Computed values

Compound  System  Theory  Minimum Si–Ni separation [Å]  Minimum Si–Al separation [Å]  Q_Bader of solute Si [e]  GB expansion along the plane normal, referenced to the clean GB [Å]
Si-substituted Σ5 (210)[001] STGB (Ni site) of CsCl-type NiAl  2.73 solutes per nm² of boundary  r2SCAN  2.27  2.51  -0.94  0.07